Ni4GeSi in Pmmn, uniaxial strain ε = +1.6% along [010] | PBE | density of electronic states g(E) within roughly 0.4 eV on either side of the Fermi level: 0.547 states/eV per atom | E_strain: 2.239 meV atom⁻¹ | axial stress under uniaxial loading (tensile positive): 3.689 GPa
Mo3ReS6Se2 in Cm, -2.25% equibiaxial strain in (100), other strain components zero | PBE+D3(BJ) | density of electronic states g(E) within roughly 0.4 eV on either side of the Fermi level: 0.219 states/eV per atom | E_strain: 13.83 meV atom⁻¹ | half-trace of the in-plane stress tensor (compression negative): -5.693 GPa
Mg2Mn3AlS8 in R-3m | revPBE (remark: doubtful: the run may have ended in a false, metastable or unconverged electronic or spin state) | density of electronic states g(E) within roughly 0.4 eV on either side of the Fermi level: 0.539 states/eV per atom | spin polarisation in the vicinity of the Fermi level: -70.95 % | largest local spin magnetic moment μ_spin: 2.032 μ_B
AlB5N4P2 in Amm2 | r2SCAN+D3(BJ) | density of electronic states g(E) within roughly 0.4 eV on either side of the Fermi level: 0.099 states/eV per atom
HfNbTi2O8 in Pmmm | PBEsol | density of electronic states g(E) within roughly 0.4 eV on either side of the Fermi level: 0.459 states/eV per atom
NbVN2 in P-6m2 | r2SCAN | density of electronic states g(E) within roughly 0.4 eV on either side of the Fermi level: 0.269 states/eV per atom
HfTa3Si4 in Pmma, at 6 GPa | PBEsol | density of electronic states g(E) within roughly 0.4 eV on either side of the Fermi level: 0.401 states/eV per atom
CsGa7 in R-3m, uniaxial strain ε = -4.5% along [1-100] | PBEsol | density of electronic states g(E) within roughly 0.4 eV on either side of the Fermi level: 0.166 states/eV per atom | E_strain: 10.62 meV atom⁻¹ | axial stress under uniaxial loading (tensile positive): -3.125 GPa
CuZnCr4O8 in I-4m2, +2.4% (100) biaxial strain | PBEsol | density of electronic states g(E) within roughly 0.4 eV on either side of the Fermi level: 0.363 states/eV per atom | spin polarisation in the vicinity of the Fermi level: -13.06 % | largest local spin magnetic moment μ_spin: 2.218 μ_B | E_strain: 9.331 meV atom⁻¹
WPbSi2O8 in Imm2, P = 5 GPa | revPBE | density of electronic states g(E) within roughly 0.4 eV on either side of the Fermi level: 0.225 states/eV per atom
ZrMoN2 in P3m1, [0001], [1-100] shear strain component = +3.38% | LDA | density of electronic states g(E) within roughly 0.4 eV on either side of the Fermi level: 0.427 states/eV per atom
CrN in I4/mmm, -2.4% uniaxial strain along [110] | LAK | density of electronic states g(E) within roughly 0.4 eV on either side of the Fermi level: 0.063 states/eV per atom | largest local spin magnetic moment μ_spin: 2.647 μ_B [measured: unstrained CrN (NaCl type): ordered moment 2.4 μB (for Cr, low temperature, neutron diffraction)]
Sn2Re2SeTe7 in P3m1 | rVV10 | density of electronic states g(E) within roughly 0.4 eV on either side of the Fermi level: 0.692 states/eV per atom | spin polarisation in the vicinity of the Fermi level: 2.77 %
Pd8GeSi7 in Cm | r2SCAN | density of electronic states g(E) within roughly 0.4 eV on either side of the Fermi level: 0.255 states/eV per atom
Ni4Sb3S5 in R3, at the lattice parameters of Ni4As3S5 | PBEsol | density of electronic states g(E) within roughly 0.4 eV on either side of the Fermi level: 0.477 states/eV per atom
omega-tungsten diboride | PBE | density of electronic states g(E) within roughly 0.4 eV on either side of the Fermi level: 0.278 states/eV per atom
HfWTi2O8 in Pm, uniaxial strain ε = -1.5% along [100] | PBEsol | density of electronic states g(E) within roughly 0.4 eV on either side of the Fermi level: 0.474 states/eV per atom | E_strain: 1.089 meV atom⁻¹ | axial stress under uniaxial loading (tensile positive): -1.855 GPa
MnSe2 in Pa-3, no spin | PBE (remark: doubtful) | density of electronic states g(E) within roughly 0.4 eV on either side of the Fermi level: 1.317 states/eV per atom
Ta3NbC4 in Pmmm | PBEsol | density of electronic states g(E) within roughly 0.4 eV on either side of the Fermi level: 0.318 states/eV per atom | energy relative to the I4/mmm ordering: -0.527 meV atom⁻¹
MgAl2 in Cmcm | PBE+D3(BJ) | density of electronic states g(E) within roughly 0.4 eV on either side of the Fermi level: 0.393 states/eV per atom | energy relative to the I4/mmm ordering: 16.06 meV atom⁻¹
W3VSi8 in C2/m | PBEsol | density of electronic states g(E) within roughly 0.4 eV on either side of the Fermi level: 0.244 states/eV per atom
TiFe2Co2Ni7 in P-4m2 | PBEsol | density of electronic states g(E) within roughly 0.4 eV on either side of the Fermi level: 0.815 states/eV per atom | spin polarisation in the vicinity of the Fermi level: -37.67 % | largest local spin magnetic moment μ_spin: 2.778 μ_B
Co3Ni2Si10 in Immm, -1% (001) biaxial strain | r2SCAN | density of electronic states g(E) within roughly 0.4 eV on either side of the Fermi level: 0.193 states/eV per atom | E_strain: 2.999 meV atom⁻¹ | half-trace of the in-plane stress tensor (compression negative): -3.742 GPa
Ba3TaTi2O9 in P4/mmm | LDA | density of electronic states g(E) within roughly 0.4 eV on either side of the Fermi level: 0.190 states/eV per atom
tungsten trisulfide in P6/mmm | r2SCAN+rVV10 | density of electronic states g(E) within roughly 0.4 eV on either side of the Fermi level: 0.484 states/eV per atom
TiNbN2 in C2/m | r2SCAN | density of electronic states g(E) within roughly 0.4 eV on either side of the Fermi level: 0.416 states/eV per atom
BaMnZn2 in P4/mmm, moments aligned ferromagnetically | PBE | density of electronic states g(E) within roughly 0.4 eV on either side of the Fermi level: 0.673 states/eV per atom | spin polarisation in the vicinity of the Fermi level: -20.33 % | largest local spin magnetic moment μ_spin: 3.558 μ_B | arithmetic mean of the Voigt and Reuss shear moduli: 17.57 GPa | VRH-averaged elastic modulus E: 46.57 GPa | stiffness matrix element C11: 44.35 GPa
Chevrel-phase Mo6PbS8, -3% (0001) biaxial strain | LDA (remark: doubtful) | density of electronic states g(E) within roughly 0.4 eV on either side of the Fermi level: 0.435 states/eV per atom
Ta2S5 in Pmm2 | PBEsol | density of electronic states g(E) within roughly 0.4 eV on either side of the Fermi level: 0.323 states/eV per atom
Sn4S2Se3Te3 in P3m1 | vdW-DF-cx (remark: doubtful: it relaxed to a cell whose proportions differ from the given one's by over 8%) | density of electronic states g(E) within roughly 0.4 eV on either side of the Fermi level: 0.381 states/eV per atom
Nb2S2SeTe in P3m1, P3m1 order with 27% unlike pairs | optB86b-vdW (remark: doubtful) | density of electronic states g(E) within roughly 0.4 eV on either side of the Fermi level: 0.799 states/eV per atom
alpha-AgF2 in Pbca | rVV10 | density of electronic states g(E) within roughly 0.4 eV on either side of the Fermi level: 0.553 states/eV per atom